[PBEsol] IrBiS (Pca2₁) (remark: doubtful): εs = 29.9
[r²SCAN] rubidium aluminium molybdate (P3̄m1) (remark: without LO-TO splitting): highest-frequency Γ mode without LO–TO splitting = 1016 cm^-1
[PBEsol] MgBeZn₂Se₄ (R3m) (remark: without LO-TO splitting): highest-frequency Γ mode without LO–TO splitting = 524 cm^-1
[r²SCAN] ScZrN (P6̄m2), ε_biax = +0.75% in the (112̄0) plane (remark: without LO-TO splitting): highest-frequency Γ mode without LO–TO splitting = 533 cm^-1
[SevenNet-0 (machine-learned potential)] ScHfS (P4/nmm): G_VRH = 29.45 GPa, VRH Young's modulus = 80.14 GPa, elastic stiffness coefficient c11 = 117.8 GPa, elastic stiffness coefficient c12 = 85.52 GPa, elastic stiffness coefficient c13 = 72.84 GPa, elastic stiffness coefficient c33 = 172.0 GPa
[AM05] MoCu5 (Cmmm): D(E) averaged from about 0.2 eV below to about 0.2 eV above EF = 0.531 states/eV per atom
[r²SCAN] BaPb₃S₄ (Cmmm), +1.6% [010] uniaxial strain (remark: doubtful): average high-frequency dielectric constant = 9.767, n_avg (long-wavelength limit, mean over directions) = 3.125
[PBEsol] NaLiRaSnSe4 (I-4), +3.6% uniaxial strain along [001]: strain energy Es = 3.194 meV atom⁻¹, uniaxial stress (tension positive) = 0.964 GPa